Simulation summary

formula & symmetry & case & expt. & functional & remark & result \\
\hline
A15 V₃Ir & - & strained +2.25% in shear between [001] and [110] & - & DFT-r2SCAN & without LO-TO splitting & top zone-centre optical mode 344 cm-1 \\
Ag2HgGeS4 & I-42m & - & Ag2HgGeS4 (orthorhombic): density 5.629 g/cm³ (calculated from X-ray cell) & DFT-HSE06 & - & a 5.625 Å; cell length c 11.81 Å; ρ 5.487 g/cm^3; average nearest-neighbour interatomic distance 2.359 Å; shortest Ge–neighbor distance in the first coordination shell 2.234 Å; longest Ge–neighbour distance in the first coordination sphere 2.234 Å \\
SnGe₃O₄ & P1, triclinic & - & - & DFT-HSE06 & doubtful: it includes the strain energy of another functional's geometry & mixing energy relative to GeO and SnO in the Pca21 structure -7.657 meV per atom \\
AlGaSe3 & Cc & - & - & DFT-PBEsol & - & formation enthalpy -0.67 eV atom⁻¹ \\
Li₂NaInCl₆ & R3, rhombohedral & (101̄0) in-plane biaxial strain of -1.6% & - & evGW@r2SCAN & - & calculated VBM–CBM gap 7.34 eV \\
Fr2AgAu5S4 & P-1 & - & - & DFT-PBEsol & - & CBM effective mass 0.33 m₀ \\
Sr2MgZn & R3m & - & - & DFT-r2SCAN & - & product of resistivity and electron mean free path in the ab plane 13.14 10⁻¹⁶ Ω m²; c-axis resistivity scaling figure of merit (ρ0λ) 18.09 10⁻¹⁶ Ω m² \\
wurtzite InN & P63mc & +3% uniaxial strain along [1-100] & - & PET-OMat-S (machine-learned potential) & - & energy relative to the unstrained structure 6.700 meV per atom; longitudinal stress in uniaxial tension (+) or compression (−) 4.547 GPa \\
ω-niobium metal & P6/mmm, hexagonal & - & Nb (bcc, Im-3m): density 8.58 g/cm³ (293 K, X-ray diffraction) & DFT-r2SCAN & - & a 4.892 Å; cell length c 2.661 Å; ρ 8.394 g/cm^3; average nearest-neighbour interatomic distance 2.661 Å; mean interatomic distance between niobium and its 11 nearest neighbouring atoms 2.984 Å \\
TiAuIn₂ & P4/mmm, tetragonal & - & - & SOGGA11 & - & volume per atom 20.0 Å³ per atom \\
AgCd₂AlS₄ & I4̄2m, tetragonal & - & - & r2SCAN+rVV10+SOC & - & CBM effective mass 0.20 m₀ \\
CaNbO₃ & I4/mcm, tetragonal & - & - & MACE-MPA-0 (machine-learned potential) & - & formation enthalpy -2.87 eV atom⁻¹ \\
IBrCl₂ & P1̄, triclinic & under an applied pressure of 8 GPa & - & HSE06+D3 & - & a 5.013 Å; cell length b 5.250 Å; cell length c 7.980 Å; ρ 4.783 g/cm^3; average nearest-neighbour interatomic distance 2.430 Å; shortest Br–neighbor distance in the first coordination shell 2.442 Å \\
Sc₂SeS₂ & Pm, monoclinic & - & - & DFT-r2SCAN & - & ρ 3.366 g/cm^3; average nearest-neighbour interatomic distance 2.547 Å; a 6.570 Å; cell length b 3.773 Å; cell length c 9.496 Å; lattice angle β of the conventional cell 102.4 deg \\
Rb₂BaThSe₄ & P2/m, monoclinic & - & - & DD-PBE0 & - & calculated VBM–CBM gap 3.29 eV \\
In3Al2NSb4 & R3m & - & - & PET-OMat-S (machine-learned potential) & - & softest optical mode frequency at q = 0 (negative if unstable) 24.66 cm-1 \\
Ti₂Ge₂O₇ & C2/m, monoclinic & - & - & DFT-PBEsol & - & DOS within ~0.4 eV of EF 0.417 states/eV per atom; spin polarization near the Fermi level 7.55 %; Voigt–Reuss–Hill shear modulus 51.78 GPa; polycrystalline Young's modulus (Hill) 139.3 GPa; largest single-site spin moment (m_max) 0.191 Bohr magnetons; ν_VRH 0.345 \\
Hg₅S₃Se₂ & R3m, rhombohedral & - & - & PET-MAD-S 1.6 (machine-learned potential) & - & formation enthalpy -0.23 eV atom⁻¹ \\
BeMg4S4Te & R3m & - & - & DFT-PBEsol & - & softest optical mode frequency at q = 0 (negative if unstable) 24.96 cm-1 \\
SnSi3 & Imm2 & +1.6% uniaxial strain along [001], other dimensions held & - & DFT-PBEsol & without LO-TO splitting & top zone-centre optical mode 454 cm-1 \\
TiZr3Pd2 & P4mm & - & - & DFT-HSE06 & - & DOS within ~0.4 eV of EF 0.564 states/eV per atom \\
Cr₇Ir & I4/mmm, tetragonal & - & - & r2SCAN+rVV10 & doubtful & volume per atom 13.1 Å³ per atom \\
CdAl₄Sb₄S & R3m, rhombohedral & - & - & r2SCAN+rVV10 & - & directionally averaged hole effective mass (harmonic mean) 0.235 m₀ \\
Na2LiTlI4 & Cmmm & -1% biaxial strain in the (010) plane & - & DFT-PBEsol & - & softest optical mode frequency at q = 0 (negative if unstable) 30.74 cm-1; relative permittivity εr (electronic contribution, averaged over directions) 4.491; directionally averaged long-wavelength refractive index 2.119 \\
Mg₄S₃Te & Cm, monoclinic & - & - & DFT-r2SCAN & - & CBM effective mass 0.28 m₀ \\
CsLuO₂ & R3̄m, rhombohedral & in the CsLaO₂ lattice & - & SG4 & - & calculated VBM–CBM gap 2.32 eV \\
Sr₂H₂BrI & P4mm, tetragonal & - & - & HSEsol & - & calculated VBM–CBM gap 4.31 eV \\
Al3BN2P2 & P-4m2 & +2.4% biaxial strain in the (001) plane, other dimensions held & - & DFT-r2SCAN & without LO-TO splitting & top zone-centre optical mode 694 cm-1 \\
WAl₃ & P4/mmm, tetragonal & - & - & DFT-PBEsol & - & c11 274.4 GPa; c12 86.45 GPa; c13 56.97 GPa; c33 244.2 GPa; c44 63.71 GPa \\
Mn₃Mo & Immm, orthorhombic & - & - & PBEsol+DMFT & - & highest long-lived on-site d-electron moment in the paramagnetic (PM) phase 1.443 Bohr magnetons; largest unscreened (instantaneous) d-shell local moment 2.407 Bohr magnetons; effective mass enhancement 2.690 \\
2H-copper(I) aluminate & P6₃/mmc, hexagonal & - & - & PBEsol+DMFT & - & highest long-lived on-site d-electron moment in the paramagnetic (PM) phase 0.000 Bohr magnetons; largest unscreened (instantaneous) d-shell local moment 0.365 Bohr magnetons \\
Sc3FeO & Pm-3m & - & - & BEEF-vdW & without LO-TO splitting & top zone-centre optical mode 450 cm-1 \\